Calculated properties

r²SCAN+rVV10 predicts that the etch step (*N)2SiF2 + HCl(g) → (*N)SiClF2 + *NH (HCl breaking the Si-N back bond; once the site has reacted with 1 HF) on β-Si3N4(10-10) with a mixed termination of 4.5 NH2 nm⁻² and 4.5 NH nm⁻² (simulation cell of 1.32 nm²) (remark: this method missed its lab check on barriers; a higher saddle may lie on the way; the saddle covers only a later part of the step; the saddle covers only part of the step) has a backward activation energy E_a,b of 1.55 eV. hybrid DFT (HSE06) gives a Si DB backed by three O atoms near the Si0.75Ge0.25(001)/SiO2 interface, Si0.75Ge0.25 strained to Si (3.6 Å into the amorphous SiO2 from interface 2, total charge 0, reaction: Si-H + H2S → Si-SH + H2) (remark: one path at one site in one model; the products have a lower arrangement; not checked against measurements) an energy of the transition state relative to the final state of 1.95 eV and a reaction energy ΔE_r (E_FS − E_IS) of -0.17 eV. ωB97M-V//r²SCAN+rVV10 predicts that the reaction SiH2CH3* + H* → SiH2* + CH4(g) (elimination from an adsorbed fragment; the group's CH3 leaves with the other site's H) at the two atoms of one dimer (Ge-SiH2CH3 and Ge-H) on H-terminated Ge(001)-(2×1) except at the reaction site (A = 2.56 nm² per surface cell) (remark: not checked against measurements; the path's product lies well above the lowest) has a barrier for the back reaction of the adsorbed products of 1.14 eV. LC-ωPBE predicts that Si dangling bond with two Si and one O back bonds near the Si(001)/HfO2 interface (0.4 Å into the Si from interface 1, the upper (001) face of Si against HfO2, total charge 0, reaction: Si• + HCl → Si-Cl + H) (remark: one path at one site in one model; the released atom ends up bonded, not free; an end point may not be fully relaxed; the climb out of an intermediate well exceeds this barrier; more than one step, with one saddle converged; the path dips below its end; the products have a lower arrangement; not checked against measurements) has an energy of the transition state relative to the final state of 1.11 eV. rev-vdW-DF2//r²SCAN+rVV10 gives the etch step (*Ge)2(*SiH)Ge• + IF5(g) → (*Ge)2(*SiH)GeF + IF4(g) (the dangling bond taking F from IF5) on Si0.5Ge0.5(100)-(2×1), with one H on each dimer atom (1.22 nm² cell) (remark: r2SCAN+rVV10 missed its lab check on barriers; a barrierless path may exist; one random arrangement of the alloy; other bonds change too; semilocal DFT tends to lower or remove radicals' barriers) a transition-state energy relative to the adsorbed products of 2.22 eV and an effective barrier (largest energy rise from an earlier to a later state along the pathway, including desorption) of 1.62 eV. hybrid DFT (HSE06) gives a vacant O site near the interface of SiO2 on 4H-SiC (0001) and (000-1) (5.2 Å into the amorphous SiO2 from interface 1, the Si face, (0001), of 4H-SiC against SiO2, total charge 0, reaction: Si-Si + NH3 → Si-NH2 + H-Si) (remark: one path at one site in one model; an end point may not be fully relaxed; not checked against measurements) an energy of the transition state relative to the final state of 2.30 eV. r²SCAN+rVV10 gives an In dangling-bond defect (two In–As back bonds, one In–O) in the interfacial region of Al2O3 on In-terminated InAs(001) (0.7 Å into the InAs from interface 2, the lower cation-terminated (001) face of InAs against Al2O3, total charge 0, reaction: In• + H2O → In-OH + H) (remark: one path at one site in one model; the released atom ends up bonded, not free; the products have a lower arrangement; not checked against measurements) an energy of the transition state relative to the final state of 0.07 eV. HSE06-D3(BJ)//r²SCAN+rVV10 gives the etch step *AlCl + HCl(g) → *AlCl-Cl + H (on 1 N), where Cl is shared with Al (HCl splitting its H-Cl bond; once the site has reacted with 1 HCl) on clean (10-10) facet of AlN (simulation cell of 0.93 nm²) (remark: not checked against measurements; a barrierless path may exist; a higher saddle may lie on the way; other bonds change too; the molecule first splits at other atoms; the product isn't quite the equation's; the saddle covers only a later part of the step; the saddle covers only part of the step) a backward activation energy E_a,b of 0.06 eV. HSE06-D3(BJ)//r²SCAN+rVV10 with a ωB97M-V cluster correction predicts that the reaction O-H* + Ti(NEtMe)4 → O-Ti(NEtMe)3* + HNEtMe (first ligand exchange) on α-cristobalite SiO2(101) with a single-silanol density of 4.9 nm⁻² (in-plane supercell area of 1.63 nm²) (remark: r2SCAN+rVV10 missed its lab check on barriers; a higher saddle may lie on the way; the saddle covers only a later part of the step; the saddle covers only part of the step) has a transition-state energy relative to the adsorbed products of 0.61 eV. RPBE//r²SCAN+rVV10 predicts that the reaction O-H* + HfCl4 → O-HfCl3* + HCl (first ligand exchange) on hydroxylated monoclinic HfO2(001), with 7.6 bridging OH per nm² (1.06 nm² cell) (remark: r2SCAN+rVV10 missed its lab check on barriers; a higher saddle may lie on the way; a lower path may exist; the saddle covers only a later part of the step; the saddle covers only part of the step) has a barrier for the back reaction of the adsorbed products of 0.74 eV. rev-vdW-DF2//r²SCAN+rVV10 gives the etch step *TiCl + HCl(g) → *TiCl-Cl + H (on 1 O) (HCl splitting its H-Cl bond; once the site has reacted with 1 HCl) on pristine (001) facet of anatase TiO2 (surface area of 1.28 nm² per cell) (remark: not checked against measurements; a barrierless path may exist; a higher saddle may lie on the way; other bonds change too; the product isn't quite the equation's; the saddle covers only a later part of the step; the saddle covers only part of the step; the surface is metastable, as it has a lower form) an activation barrier in the reverse direction of 0.65 eV. rev-vdW-DF2//r²SCAN+rVV10 gives the etch step (*Si)SiF3 + HCl(g) → *SiH + SiClF3(g) (HCl breaking the last Si-Si back bond; once the site has reacted with 2 HF) on Si(110), with one H on each top Si atom (1.25 nm² cell) (remark: r2SCAN+rVV10 missed its lab check on barriers; a lower path may exist; may include the relief of strain in an etched pit) a transition-state energy relative to the adsorbed products of 4.56 eV.